[r2SCAN] SmNiGe3 (Cmmm): shear modulus = 72.3 GPa, Young's modulus = 176 GPa, transverse contraction ratio = 0.22, crystallographic density Dx = 7.75 g/cm^3, bulk modulus of elasticity = 104 GPa, universal anisotropy index A^U = 0.12
[r2SCAN] VWRuPt intermetallic (Pmmm): imaginary part of the interband dielectric function at 3 eV = 25, imaginary part of the interband dielectric function at 5 eV = 11
[r2SCAN] SrMgZn3 intermetallic (P4_2/mmc): plasma energy = 6.28 eV, rms Fermi velocity ⟨v_F²⟩^(1/2) = 7.91 ×10⁵ m/s, ρλ = 10.4 ×10⁻¹⁶ Ω m², lowest plasma frequency ωp = 5.16 eV, ħω_p (max) = 6.76 eV, figure of merit ρλ along the optimal transport axis = 8.89 ×10⁻¹⁶ Ω m²
[r2SCAN+U] Mn2Fe3W(PO4)6 (R3): elastic modulus c15 = -2.4 GPa
[r2SCAN] Sc2MgMnC (scandium magnesium manganese carbide) (P4/mmm) (remark: With all its spins parallel, the crystal lies 261 meV per spin above this order in r2SCAN, which is far more than in the model. So its spins don't follow the model, and none of these values can be relied on): avg. spin mag. moment per Mn (own + induced) = 2.24 μ_B
[r2SCAN+U] AgCuVO4 (silver copper vanadium oxide) (Pnma): principal EFG component Vzz at the V site = -3.69 ×10²¹ V/m², η of the EFG at V = 0.78, unsigned quadrupole coupling constant (QCC) of V = 4.64 MHz, highest V NQR frequency = 0.931 MHz
[r2SCAN] Ba5Ge2Si (I4/mcm): unscreened Drude plasma frequency ħω_p = 1.36 eV, minimum unscreened ħω_p over polarizations = 0.85 eV, lowest volume plasmon energy Ep = 9.42 eV, solar absorptance αs (opaque) = 58 %, visible transmittance T_vis at a film thickness of 10 nm = 32 %, spectral extent of optical hyperbolicity = 0.00 eV
[r2SCAN] ZrZn16 intermetallic (Cmcm): volume = 14.9 Å3/atom
[r2SCAN] HfPdPtAu intermetallic (I-4m2): total DOS at the Fermi energy calculated with SOC = 0.28 per eV per atom
[r2SCAN+rVV10] Cs3Pb4Cl12 (cesium lead chloride) (Im-3): number of electrons in occupied 5p states per Cs atom = 6.0, cesium 5p band centre (filled states only, Fermi level at zero) = -7.07 eV, number of electrons in occupied 6s states per Pb atom = 1.9, lead 6s band centre (filled states only, Fermi level at zero) = -6.32 eV, number of electrons in occupied 6p states per Pb atom = 1.3, number of electrons in occupied 3p states per Cl atom = 5.5
[r2SCAN] Ca3Ga2Sn4 (C2/m): calculated band gap with SOC = 0.00 eV
[r2SCAN] Zr3Ni4Si2 (P-62m): calculated electronic band gap = 0.00 eV
[HSE06] Mg3FeAl8Si10O36 (C2): largest magnitude of the magnetisation integrated over one Fe-centred atomic sphere = 3.52 μ_B
[r2SCAN shifted to the HSE06 gap] BaMgMo2O8 (P-3m1): energy at which direct absorption first reaches 1 per micrometre = 5.89 eV, calculated absorption onset relative to the band gap = 0.19 eV, energy at which direct absorption first reaches 10 per micrometre = 5.94 eV, α_dir(589 nm) = 0.00 per μm, ideal solar cell efficiency for a 0.5 μm thick absorber with direct absorption only = 0.0 %
[r2SCAN+rVV10] C4H8BNaO4 (C2/c): effective hole mass along a direction tilted 2° from the normal to the b–c plane = 1.9 m_e, valence-band hole effective mass at an angle of 2° to c = 4.9 m_e, hole effective mass along the b axis = 21 m_e
[r2SCAN+U] CrTiWO6 (chromium titanium tungsten oxide) (P4_2nm): electron mass m* in the basal (ab) plane = 1.3 m_e, electron effective mass along the c axis = 1.2 m_e
[r2SCAN+U] Li2CrF6 (lithium chromium fluoride) (P2_1/c): number of electrons in occupied 3d states per Cr atom = 3.6, DOS-weighted average of E − E_VBM over occupied Cr 3d states = -3.29 eV, number of electrons in occupied 2p states per F atom = 5.6, DOS-weighted average of E − E_VBM over occupied F 2p states = -3.02 eV
[r2SCAN+rVV10] C2H6MnO6P2 (P-1): hole effective mass at 7° from [1−10] = 2.8 m_e, hole effective mass at 10° from [101] = 7.7 m_e, hole effective mass at 20° from [11−1] = 26 m_e
[r2SCAN] ordered Mg0.5Zn2.5Rh2 (C2/m): average Bader charge of Mg = 1.59 e, average Bader charge of Rh = -0.75 e, average Bader charge of Zn = 0.28 e
[r2SCAN+rVV10] Bi2SeS2 (Immm): hole effective mass along the b axis = 0.14 m_e, m*h,∥c = 0.78 m_e, hole effective mass along the a axis = 0.84 m_e
[r2SCAN+rVV10] Th2GeSe (R-3m): imaginary part of the interband dielectric function at 3 eV = 10, imaginary part of the interband dielectric function at 5 eV = 7.2
[r2SCAN] Mg3In5 (I4/mmm): unscreened Drude plasma frequency ħω_p = 8.34 eV, minimum unscreened ħω_p over polarizations = 7.84 eV, lowest volume plasmon energy Ep = 11.40 eV, plasmonic quality factor −ε1/ε2 at 633 nm = 1.6, solar absorptance αs (opaque) = 12 %, visible transmittance T_vis at a film thickness of 10 nm = 14 %
[r2SCAN] KYP4O12 (C2/c): electron mass parallel to the b-axis = 0.50 m_e, effective electron mass at 16° to the a direction = 0.53 m_e, effective electron mass at 16° to the ab-plane normal = 0.57 m_e
[r2SCAN] Ta2V3Co intermetallic (R-3m): real part of the dielectric constant at a wavelength of 633 nm = 0.58, ε2 at 633 nm = 38
[r2SCAN+rVV10] Ba2CrTiSe6 (barium chromium titanium selenide) (P-3m1): plasma energy = 2.05 eV, rms Fermi velocity ⟨v_F²⟩^(1/2) = 2.32 ×10⁵ m/s, ρλ = 31.1 ×10⁻¹⁶ Ω m², lowest plasma frequency ωp = 1.44 eV, ħω_p (max) = 2.29 eV, figure of merit ρλ along the optimal transport axis = 26.1 ×10⁻¹⁶ Ω m²
[r2SCAN shifted to the HSE06 gap] TlGaO2 (thallium gallium oxide) (Ima2): n(0) = 2.24, high-frequency dielectric constant ε∞ = 5.03, refractive index at 589 nm = 2.36, long-wavelength Δn = 0.152, 589 nm birefringence = 0.200, Abbe number (νd) = 13
[r2SCAN] BaPdGe2 (barium palladium germanide) (Pmmn): bulk modulus B = 58 GPa
[r2SCAN] Sc (R-3m): log-log slope of magnetic moment versus volume = 0.04, bulk modulus of elasticity = 55.8 GPa [expt.: Sc (α, hcp, P63/mmc): bulk modulus = 56.7 GPa (300 K)]
[r2SCAN] AgMg2GaS4 (silver magnesium gallium sulfide) (I-42m): average Bader charge of Ag = 0.41 e, average Bader charge of Mg = 1.68 e, average Bader charge of Ga = 1.34 e, average Bader charge of S = -1.28 e
[r2SCAN] HoNiAl4 intermetallic (Cmcm): density of states at the Fermi level = 0.32 per eV per atom
[r2SCAN] Sr2Ag4Ga3Sn intermetallic (P-4m2): elastic modulus c11 = 96.2 GPa, elastic modulus c12 = 25.5 GPa, elastic modulus c13 = 54.4 GPa, elastic modulus c33 = 93.6 GPa, elastic modulus c44 = 24.4 GPa, elastic modulus c66 = 18.3 GPa
[r2SCAN] In2GaSn3 intermetallic (Cmmm): number of electrons in occupied 4p states per Ga atom = 1.8, gallium 4p band centre (filled states only, Fermi level at zero) = -4.20 eV, number of electrons in occupied 5s states per Sn atom = 1.6, tin 5s band centre (filled states only, Fermi level at zero) = -6.47 eV, number of electrons in occupied 5p states per Sn atom = 2.3, tin 5p band centre (filled states only, Fermi level at zero) = -3.16 eV